DFT results

Calculations on the reaction CH3CH* → CH3* + CH* on Ru(10-11) with rev-vdW-DF2 (remark: not checked against measurements) yield a reaction energy (each species adsorbed separately) of -0.94 eV.
With rev-vdW-DF2//r2SCAN+rVV10, we obtain for the reaction Hf(NMe2)4 → C8H23HfN4* + H* (by C-H scission; Hf(NMe2)4 = tetrakis(dimethylamido)hafnium) at a full inhibitor layer of butanal (bound by butanal → C4H7O* + ½ H2; 5.9 per nm²), less one molecule per cell, on clean molybdenum (110) surface (1.54 nm² cell) (remark: not checked against measurements; a product has no bond to the surface, and might desorb) a reaction energy (from the separated reactants to the adsorbed products) of 0.50 eV.
Calculations on the reaction CH3OH* → CH3O* + H* on Ru/Si-terminated CsCl-type RuSi(110) with RPBE//rev-vdW-DF2 (remark: not checked against measurements) yield a reaction energy (each species adsorbed separately) of -0.18 eV.
Calculations on BN* + * → B* + N* on Al/Ir-terminated IrAl(110), with * a surface site with optB88-vdW//rev-vdW-DF2 (remark: not checked against measurements) yield a reaction energy (each species adsorbed separately) of 0.69 eV.
With r2SCAN+rVV10//rev-vdW-DF2, we obtain for the reaction CpH* → (Cp)* + H* on Sc/Si-terminated ScSi(010) (axes c < a < b) (remark: not checked against measurements) a reaction energy (each species adsorbed separately) of -1.05 eV.
Calculations on CHCHCHCHCO(a) → CCHCHCHCO(a) + H(a) on the Rh(111) facet with r2SCAN+rVV10//rev-vdW-DF2 (remark: not checked against measurements; the slab's lower magnetic state isn't used) yield a reaction energy (each species adsorbed separately) of -0.09 eV.
Calculations on the reaction HfCl4 → HfCl3* + Cl* at a full inhibitor layer of 1-hexyne (bound by BuCCH → C6H9* + ½ H2; 5.4 per nm²), less one molecule per cell, on bare W(110) (1.48 nm² cell) with optB88-vdW//r2SCAN+rVV10 (remark: not checked against measurements; other bonds change too) yield a reaction energy (from the separated reactants to the adsorbed products) of -0.04 eV.
Calculations on the reaction C4H10O3P* + H2 → BuPO3H2 + H* at a full inhibitor layer of butylphosphonic acid (bound by BuPO3H2 → PC4H10O3* + ½ H2; 5.4 per nm²) on clean copper (111) surface (1.48 nm² cell) with rev-vdW-DF2//r2SCAN+rVV10 (remark: r2SCAN+rVV10 missed its lab check on layers' densities and losses) yield a reaction energy (from the separated reactants to the adsorbed products) of -0.23 eV, a reaction energy (from the separated reactants to the separated products) of 1.25 eV and a desorption energy of the gaseous product of 1.48 eV.